At the DFT-PBEsol level, HfZr₂C₃ [P3m1] shows a wavenumber of the lowest-lying optical phonon at the Brillouin zone centre (negative if imaginary) of 70.27 cm⁻¹.
According to mBEEF, Cs₂SeBr₆ [Fm-3m] has an atomic volume of 38 Å³ per atom.
According to MS0, CaGe₂Si₂ [P6₃/mmc] (remark: doubtful) has an average DOS within approximately ±0.2 eV of the Fermi level of 0.280 states/eV per atom.
At the MACE-MPA-0 (machine-learned potential) level, Nb₃C₂ [P4/mbm] shows an atomic volume of 12 Å³ per atom.
According to DFT (LDA), Li₃TaS₄ [P-43m] has a theoretical lowest direct band-gap energy E_dir of 3.403 eV.
At the PET-OMat-S (machine-learned potential) level, SnSi₄Ge₂C [Cm] (remark: without LO-TO splitting) shows a maximum zone-center phonon frequency (no LO-TO splitting) of 687 cm⁻¹.
At the DFT-PBEsol level, PdNi₂AuSn₂ [Cmmm] shows an atomic volume of 17 Å³ per atom.
At the DFT-HSE06 level, Cd₂Si [Fm-3m] shows an average DOS within approximately ±0.2 eV of the Fermi level of 0.163 states/eV per atom, a mean magnitude of the group velocity on the Fermi surface of 9.367 10⁵ m/s, a G_VRH of 24.04 GPa, a Young's modulus (Voigt–Reuss–Hill average) of 63.54 GPa, a single-crystal elastic constant C11 of 88.20 GPa and a single-crystal elastic constant C12 of 44.79 GPa.
At the HSE06+BSE level, m-HfO₂ shows a n(589 nm) with excitonic effects of 2.226. Experimentally, HfO2 (monoclinic, P21/c) has a refractive index of 1.88 (film, at 630 nm, sputtered 120 min, 410 nm thick, spectrophotometry).
According to DFT-r2SCAN, TaRh₂Ga [I4/mmm] has an electron-phonon resistivity at 300 K of 34 μΩ·cm.
At the DFT-HSE06 level, CaPb₂SnTe₄ [P2/m] ([001] axis strained by +2.4%, remaining dimensions unchanged) shows a theoretical band gap Eg of 0.9 eV.
At the SevenNet-l3i5 (machine-learned potential) level, V2Ir3Si [P4/mmm] shows a single-crystal elastic constant C44 of 128.5 GPa, a Poisson's ratio νH in the Hill approximation of 0.343, a polycrystalline longitudinal elastic wave velocity vl of 5.684 km/s, an isotropic aggregate VS of 2.776 km/s and a Debye temperature from elastic constants of 387.2 K.
At the DFT-PBEsol level, α-TeO₂ (-2% biaxial strain parallel to (110)) shows a static dielectric constant κ of 29. When unstrained TeO2 (P41212) is measured, the static permittivity is 23.4 (single crystal, 298 K).
At the vdW-DF-C09 level, Ni₂WCu [P4/mmm] shows an atomic volume of 12 Å³ per atom.
According to LDA (VWN), Rb₄KAgTe₂H₂ [I4/mmm] has a theoretical band gap Eg of 0.5 eV.
According to BEEF-vdW, Sr₂BN₂I [R-3m] (remark: doubtful) has a mh* (harmonic average over directions) of 3.888 m_0.